First-principles data

ordered Sn₀.₅Si₀.₂₅Ge₀.₂₅ [Imm2] / DFT-HSE06 / alloy formation enthalpy from the P-6m2 parent compounds SnGe and SnSi 3.503 meV per atom